Computed values

| compound | system | functional | remark | result |
|---|---|---|---|---|
| Cl_O in the TiN(001)/a-HfO2/TiN(001) stack with 5.2 excess O per nm² | 9.6 Å from the electrode's outer plane at interface 1, in the amorphous HfO2, at a site bonded to 4 Hf, 8.6×10¹³ per cm² | HSE06 | one site in one model; not checked against measurements | formation energy at the Fermi energy of the electrode, using Cl2 and O2 molecules as chemical potential references 4.08 eV |
| amorphous HfO2 with 6.7 OH per nm² | reaction O-H* + HfCp(NMe2)3 → O-Hf(NMe2)3* + CpH (HfCp(NMe2)3 = (cyclopentadienyl)tris(dimethylamido)hafnium), 1.19 nm² cell | r²SCAN+rVV10 | this method missed its lab check on barriers; a higher saddle may lie on the way; crowded by its periodic images; one patch of a glass that a learned potential made; other bonds change too | transition-state energy referenced to the reactants at infinite separation -0.60 eV |